First-principles data

[PBE] BrZr [C2/m]: E_form = -0.8 eV per atom
[PBE] SmScSb [I4/mmm]: volumetric mass density = 6.54 g/cm³, ΔE vs. competing phases = 17 meV atom⁻¹, D(EF) = 1.21 per eV per atom
[r2SCAN] AcLaO6Ti2 [R32]: ΔE vs. competing phases = 10 meV atom⁻¹, D(EF) = 0.33 per eV per atom
[HSE06] Au2Cs2Se3 [C2/c]: calculated Eg (direct) = 2.14 eV
[PBE] MnO4Se [Cmcm]: net spin moment = 0.0 Bohr magnetons per atom
[r2SCAN+U] Cl6CrCuRb2 [Fm-3m]: volumetric mass density = 3.52 g/cm³
[r2SCAN] NbPV [Pnma]: V/N = 14 Å³ per atom
[r2SCAN+U] CuMnO7P2 [C2]: net spin moment = 0.0 Bohr magnetons per atom